Compound & Symmetry & System & Method & Remark & Result \\
\hline
C10H20N6NiO8S2 & P-1 & pressurized to 2 GPa & rVV10 & - & theoretical minimum vertical band gap 1.433 eV \\
Al3Ga5As8 & R3m & - & PET-OMAD-S (machine-learned potential) & - & average volume per atom 22.8 Å³/atom \\
SnBaO3 & P4/mmm & in the BaTiO3 lattice & WC & - & harmonic mean of the directional hole effective masses 0.904 m0 \\
C10HgMn2O10 & P-1 & +1.5% biaxial strain parallel to (010) & rVV10 & - & strain energy 0.415 meV per atom; avg. in-plane stress (+ = tension) 0.281 GPa \\
Mn3N2 & I4/mmm & -3% uniaxial strain along [001] & r²SCAN & not the ground state & net spin moment 1.79 Bohr magnetons per atom \\
Cr3Si-type AlNb3 & - & pressurized to 3 GPa & HISS & - & average volume per atom 16.9 Å³/atom \\
HgNi4Hf & F-43m & - & PBEsol & - & compression modulus 197 GPa \\
Y3Ru2Al & P4/mmm & - & PBEsol & - & mass density 6.759 g/cc; nearest-neighbor distance averaged over all atoms 2.928 angstrom; a 3.424 angstrom; cell parameter along the c axis 10.39 angstrom; avg. NN distance at the Al site (14 neighbors) 3.245 angstrom \\